DFT results

Q: What does r2SCAN give for MgVRh₂ (space group P4/mmm, No. 123)?
A: The PDOS(EF) of vanadium 3d orbitals per eV per atom of V is 1.08 and the PDOS(EF) of rhodium 4d orbitals per eV per atom of Rh is 0.48.

Q: What does r²SCAN+rVV10 give for Rb2MnSc2Te6 (space group C2/m)?
A: The total DOS at the Fermi energy calculated with SOC is 0.28 per eV per atom.

Q: What does r2SCAN give for HfMnPt₂ (space group P4/mmm, No. 123)?
A: The saturation magnetization is 0.74 T and the DOS spin polarization at EF is -47 %.

Q: What does r2SCAN give for CoAuAl₂ (space group P4/mmm, No. 123)?
A: The ε2^inter(3 eV) is 15 and the ε2^inter(5 eV) is 8.2.

Task: estimate the r2SCAN result for KSi₂O₃N (space group P6₃22, No. 182).
Answer: me* 0.48 m0

Task: estimate the r²SCAN+rVV10 result for SrBiCuSe3 (space group P21/m).
Answer: EFG tensor eigenvalue Vzz for Sr 1.55 ×10²¹ V/m², EFG asymmetry (Sr) 0.29, magnitude of CQ(Sr) 11.4 MHz, frequency of the uppermost Sr NQR line 1.89 MHz, EFG tensor eigenvalue Vzz for Bi -12.4 ×10²¹ V/m² and EFG asymmetry (Bi) 0.24

Q: What does r2SCAN give for Y₂Ga₆Al (space group P-3m1, No. 164)?
A: The colour parameter L* is 84, the CIELAB a* is -2, the yellowness (b*) is 1 and the chroma in the CIE L*a*b* colour space is 2.

Q: What does r2SCAN give for Zr2Rh4Zn3 (space group C2/m)?
A: The reflectance at 450 nm is 47 %, the reflectance at 550 nm is 51 %, the reflectance at 633 nm is 53 % and the reflectance at 650 nm is 53 %.